- Sn3AsO4F3 (P1), on the lattice of Ge3AsO4F3: HSEsol calculated lowest direct band-gap energy E_dir 4.182 eV